Simulation summary

| formula | symmetry | functional | result |
|---|---|---|---|
| Sr2BiPtO6 | C2/m | r2SCAN | electron density-of-states effective mass 11 m₀; NC (300 K) 9.1e+20 cm^-3; splitting between the lowest CB and the next like-spin CB 0.86 eV; hole effective mass 2.5 m₀; hole DOS effective mass 5.6 m₀; effective density of states in the valence band at 300 K 3.3e+20 cm^-3 |
| cubic TaMnIrAl | F-43m, No. 216 | r2SCAN | electron density-of-states effective mass 0.61 m₀; NC (300 K) 1.2e+19 cm^-3; ΔE to next CB 0.66 eV; hole effective mass 0.67 m₀; hole DOS effective mass 1.3 m₀; effective density of states in the valence band at 300 K 3.7e+19 cm^-3 |
| monoclinic KPbTiCl6 | Cc, No. 9 | r2SCAN+U+rVV10 | electron density-of-states effective mass 11 m₀; NC (300 K) 8.8e+20 cm^-3; splitting between the lowest CB and the next like-spin CB 0.00 eV; separation between the spin-up and spin-down conduction band minima 0.53 eV; hole effective mass 12 m₀; hole DOS effective mass 10 m₀ |
| trigonal NaTlNiCl6 | P-31c, No. 163 | r2SCAN+U+rVV10 | electron density-of-states effective mass 0.84 m₀; NC (300 K) 1.9e+19 cm^-3; splitting between the lowest CB and the next like-spin CB 0.03 eV; separation between the spin-up and spin-down conduction band minima 0.04 eV; hole effective mass 7.2 m₀; hole DOS effective mass 11 m₀ |
| Zr2ON2 | I4/mmm | r2SCAN | electron density-of-states effective mass 1.2 m₀; NC (300 K) 3.2e+19 cm^-3; ΔE to next CB 1.11 eV; hole effective mass 0.73 m₀; hole DOS effective mass 5.7 m₀; effective density of states in the valence band at 300 K 3.4e+20 cm^-3 |
| Fe2Cr3O12 | P21/c | r2SCAN+U | electron density-of-states effective mass 12 m₀; NC (300 K) 1.1e+21 cm^-3; splitting between the lowest CB and the next like-spin CB 0.00 eV; hole effective mass 33 m₀; hole DOS effective mass 15 m₀; effective density of states in the valence band at 300 K 1.4e+21 cm^-3 |
| Sr7CaMnTi7O24 | R3m | r2SCAN+U | electron density-of-states effective mass 4.7 m₀; NC (300 K) 2.5e+20 cm^-3; splitting between the lowest CB and the next like-spin CB 0.00 eV; hole effective mass 1.9 m₀; hole DOS effective mass 5.3 m₀; effective density of states in the valence band at 300 K 3.1e+20 cm^-3 |
| trigonal ThPo2 | P-3m1, No. 164 | r2SCAN+rVV10 | electron density-of-states effective mass 4.7 m₀; NC (300 K) 2.6e+20 cm^-3; ΔE to next CB 0.73 eV; hole effective mass 0.85 m₀; hole DOS effective mass 2.6 m₀; effective density of states in the valence band at 300 K 1.1e+20 cm^-3 |
| KSnMoF6 | P3 | r2SCAN+U | electron density-of-states effective mass 2.1 m₀; NC (300 K) 7.8e+19 cm^-3; splitting between the lowest CB and the next like-spin CB 0.26 eV; hole effective mass 5.2 m₀; hole DOS effective mass 8.3 m₀; effective density of states in the valence band at 300 K 6e+20 cm^-3 |
| SrSmAlO4 | I4mm | r2SCAN | electron density-of-states effective mass 0.56 m₀; NC (300 K) 1.1e+19 cm^-3; ΔE to next CB 1.60 eV; hole effective mass 1.4 m₀; hole DOS effective mass 3.5 m₀; effective density of states in the valence band at 300 K 1.6e+20 cm^-3 |
| orthorhombic KSnAsS5 | Pbam, No. 55 | r2SCAN+rVV10 | electron density-of-states effective mass 2.9 m₀; NC (300 K) 1.3e+20 cm^-3; ΔE to next CB 0.00 eV; hole effective mass 2.6 m₀; hole DOS effective mass 3.7 m₀; effective density of states in the valence band at 300 K 1.8e+20 cm^-3 |
| monoclinic CsRbPuO3 | C2/c, No. 15 | r2SCAN | electron density-of-states effective mass 8.2 m₀; NC (300 K) 5.9e+20 cm^-3; splitting between the lowest CB and the next like-spin CB 0.14 eV; separation between the spin-up and spin-down conduction band minima 0.46 eV; hole effective mass 20 m₀; hole DOS effective mass 12 m₀ |
| trigonal NaTl3(SeO4)2 | P-3m1, No. 164 | r2SCAN | electron density-of-states effective mass 1.1 m₀; NC (300 K) 3.1e+19 cm^-3; ΔE to next CB 0.59 eV; hole effective mass 1.5 m₀; hole DOS effective mass 5.9 m₀; effective density of states in the valence band at 300 K 3.6e+20 cm^-3 |
| hexagonal ZrSeS | P6_3mc, No. 186 | r2SCAN+rVV10 | electron density-of-states effective mass 5.1 m₀; NC (300 K) 2.9e+20 cm^-3; ΔE to next CB 0.00 eV; hole effective mass 0.46 m₀; hole DOS effective mass 1.1 m₀; effective density of states in the valence band at 300 K 2.8e+19 cm^-3 |
| rhombohedral RbTl2TmCl6 | R-3, No. 148 | r2SCAN+rVV10 | electron density-of-states effective mass 0.92 m₀; NC (300 K) 2.2e+19 cm^-3; ΔE to next CB 0.67 eV; hole effective mass 3.1 m₀; hole DOS effective mass 3.3 m₀; effective density of states in the valence band at 300 K 1.5e+20 cm^-3 |
| rhombohedral ordered NaBa0.5Ca0.5Cl3 | R3, No. 146 | r2SCAN+rVV10 | electron density-of-states effective mass 0.46 m₀; NC (300 K) 8e+18 cm^-3; ΔE to next CB 0.84 eV; hole effective mass 8.9 m₀; hole DOS effective mass 10 m₀; effective density of states in the valence band at 300 K 8.2e+20 cm^-3 |